DFT results

formula & symmetry & case & functional & remark & defect formation energy [eV] \\
\hline
IrRh4Al5 & P4/mmm & neutral H at an interstitial site (H_i), vs. pure elements, 40 atoms/cell & r2SCAN+SOC & doubtful: it includes the strain energy of another functional's geometry & 1.46 \\